CuTa3 (space group Pm-3n), zirconium substituting for tantalum, substituted fraction x = 1/24
functional: SevenNet-l3i5 (machine-learned potential)
substitution energy: 0.22 eV

PuRu2Si2 (space group I4/mmm), hafnium substituting for plutonium, substituted fraction x = 1/5
functional: PET-OMat-S (machine-learned potential)
substitution energy: 0.52 eV

hexagonal CdTe, mercury substituting for cadmium, substituted fraction x = 1/18
functional: MS0
remark: doubtful: it includes the strain energy of another functional's geometry
substitution energy: 0.47 eV

Hf5Mo5Ge6 (space group P321), Bi substituting for Ge (next to 2 Ge, 5 Hf and 4 Mo), 1 in 12
functional: PBEsol
substitution energy: 2.51 eV